DFT results

Compound & Space group & Functional & Result \\
\hline
AgCu2PS4 & I-42m & DFT-r2SCAN & bulk modulus B_0 78 GPa \\
Y3Ag4AlS8 & C2/m & r²SCAN+rVV10 & single-crystal elastic constant C11 133 GPa; single-crystal elastic constant C12 47.5 GPa; single-crystal elastic constant C13 58.7 GPa; single-crystal elastic constant C22 123 GPa; single-crystal elastic constant C23 44.5 GPa; single-crystal elastic constant C33 90.1 GPa \\
Al2Fe7Y3 & R-3m & DFT-r2SCAN & μ_Al -0.15 Bohr magnetons \\
Cs3Ti2Br9 & Cmc21 & r²SCAN+U+rVV10 & depth of the other spin channel's band edge below the valence band maximum 1.08 eV; spin splitting between the conduction band edges 0.53 eV \\